Computed values

Within HSE06, a Sr2BN2Cl(201) slab [No. 62] (Cl termination above Sr, from the bulk band edges) is found to have an ionization potential of 4.23 eV. Within HSE06, a Ba2GeSb4S10(101) slab [No. 135] (half a layer of Ba termination above half a layer of S, half a layer of Ba and SbS, from the bulk band edges) is found to have an ionization potential of 5.00 eV. N incorporated on the O sublattice next to interstitial F in m-HfO2 was studied in r2SCAN (remark: N_O–F_i(0) can rearrange into a lower defect; N_O–F_i can rearrange into a lower defect), where its metastable acceptor level (0/−) above Ev equals 1.94 eV. Within r²SCAN+rVV10 with HSE06 band edges, an Ag monovacancy in Ag2CdSiSe4 [No. 121] (growth conditions giving the lowest defect formation energy) is found to have an E_form at the VBM (q = 0) of 0.51 eV and an E_form at the VBM (q = -1) of 0.60 eV. N incorporated on the O sublattice in wolframite-type MgMoO4 (Wyckoff site 4g, x = 0.24, y = 0.12, z = 0.6) was studied in r²SCAN with HSE06 band edges (remark: further charges may be stable), where its triple donor level (3+/2+) above Ev equals 1.32 eV, its triple donor level (3+/2+) below Ec equals 2.63 eV, its transition level (2+/−) above Ev equals 1.80 eV and its transition level (2+/−) below Ec equals 2.15 eV. Within HSE06, CdMn2Br6 [C2/m] is found to have a calculated 1L band gap of 4.32 eV. Within HSE06, N on O's site in CaWO4 [I41/a] is found to have a triple donor level (3+/2+) above Ev of 0.87 eV, a triple donor level (3+/2+) below Ec of 4.82 eV, a double donor level (2+/+) above Ev of 1.57 eV, a double donor level (2+/+) below Ec of 4.12 eV, a donor level (+/0) above Ev of 2.03 eV and a donor level (+/0) below Ec of 3.66 eV. Within r²SCAN with HSE06 band edges, Cu vacancy in Cu2CdSiTeSe3 [Cm] is found to have an acceptor level (0/−) above Ev of 0.06 eV and an acceptor level (0/−) below Ec of 1.32 eV. A Se-on-Si antisite defect in SiSe2 [No. 122] was studied in r²SCAN+rVV10 with HSE06 band edges, where its emission FWHM at room temperature for hole capture in charge state -1 equals 0.40 eV. Within r²SCAN+rVV10, a randomly substituted solid solution of MoSe0.5S1.5 [No. 194] is found to have a ΔEf of -0.93 eV per atom. Within r²SCAN with HSE06 band edges, Si on N's site in ZnCN2 [I-42d] (remark: further charges may be stable) is found to have a transition level (3+/+) above Ev of 1.46 eV, a transition level (3+/+) below Ec of 3.44 eV, an acceptor level (0/−) above Ev of 2.96 eV and an acceptor level (0/−) below Ec of 1.94 eV. Within r²SCAN with HSE06 band edges, N incorporated on the O sublattice in BiScO4 [No. 65] (Wyckoff position 4j (0, 0.2, 0.5), chemical potentials set by the decomposition products) is found to have an E_form at the VBM (q = +1) of 5.69 eV, an E_form at the VBM (q = 0) of 5.76 eV and an E_form at the VBM (q = -1) of 7.82 eV. N incorporated on the S sublattice in Ba3Sb2S7 [No. 15] (8f site, fractional coordinates 0.05, 0.25, 0.18) was studied in r²SCAN+rVV10 with HSE06 band edges, where its number of unpaired electrons in the +1 charge state equals 0.00, its number of unpaired electrons in the 0 charge state equals 1 and its number of unpaired electrons in the -1 charge state equals 0.00. Li incorporated on the Zn sublattice in SrZn2O3 [No. 71] (growth conditions giving the lowest defect formation energy) was studied in r²SCAN with HSE06 band edges (remark: further charges may be stable), where its defect formation energy at mid-gap equals -0.27 eV. Mn incorporated on the Li sublattice in LiCuO [No. 139] was studied in r²SCAN with HSE06 band edges, where its donor level (+/0) above Ev equals 1.73 eV and its donor level (+/0) below Ec equals 0.56 eV. a NiMn(SeO4)2(10-12) slab [No. 164] (O termination above 2 O, from the bulk band edges) was studied in HSE06, where its ionization potential equals 8.86 eV.